Simulation summary

r2SCAN+rVV10 on r2SCAN geometries predicts that the recoil ejection of MoS from the surface of clean Mo(100) + 7.6 S/nm² (collective kick of the MoS unit (shared ligands in) along the surface normal, outward, 9 Mo–Mo, 3 Mo–S and 4 S–Mo bonds to the surface, Mo at −1.25 Å relative to the highest atom, 0.79 nm² cell, 0 K) (remark: the same calculation in r2SCAN missed its lab check on differences between elements' cohesive energies) has a ΔE for removal of neutral MoS to infinity (all atoms frozen) of 9.79 eV.

r²SCAN gives the recoil ejection of F from the surface of hydroxylated monoclinic HfO₂(1̄11) (2.3 terminal and 2.3 bridging OH per nm²) with OH replaced by F at 3.1 per nm² (F sitting 1.11 Å below the top atom, 2-fold coordinated to substrate Hf, kicked straight out along the normal, lateral cell area 1.31 nm², 0 K) (remark: not checked against measurements) a neutral F removal energy at frozen geometry of 7.43 eV.

RPBE on r2SCAN geometries gives the recoil ejection of CuI from the surface of clean Cu(111) + 4.6 I/nm² (kick along the outward normal to the group CuI as a whole with ligands that it shared with its neighbours, which has 9 Cu-Cu and 2 I-Cu bonds to the surface and whose Cu lies 2.22 Å below the highest atom, 0.66 nm² cell at 0 K) (remark: the same calculation in r2SCAN missed its lab check on differences between elements' cohesive energies) a ΔE for removal of neutral CuI to infinity (all atoms frozen) of 3.01 eV.

HSE06 on r2SCAN geometries gives the recoil ejection of SiCl from the surface of Si(110), with one H on each top Si atom, then modified (added HCl: 0.8 per nm²) (kick along the outward normal to the group SiCl as a whole, which has 3 Si-Si bonds to the surface and whose Si lies 2.59 Å below the highest atom, 1.25 nm² cell at 0 K) (remark: the same calculation in r2SCAN missed its lab check on differences between elements' cohesive energies) a ΔE for removal of neutral SiCl to infinity (all atoms frozen) of 6.65 eV.

HSE06 on r2SCAN geometries predicts that the recoil ejection of Ge from the surface of bare Ge(111), with adatoms and rest atoms (2×2) (out-of-plane outward kick to the highest-lying Ge, surface bonds 4 Ge-Ge, 1.66 nm² cell, T 0 K) (remark: the same calculation in r2SCAN missed its lab check on differences between elements' cohesive energies) has a neutral Ge removal energy at frozen geometry of 4.98 eV.

r²SCAN predicts that the recoil ejection of AlF from the surface of fluorinated α-Al2O3(0001), with 15.3 bridging F per nm², then modified (O replaced by 2 F: 2.9 per nm²) (T = 0 K, supercell area 1.37 nm², outward normal recoil of the whole AlF species, with its Al atom 1.35 Å deeper than the topmost atom and 5 Al–F bonds to the surface) (remark: not checked against measurements) has a ΔE for removal of neutral AlF to infinity (all atoms frozen) of 13.89 eV.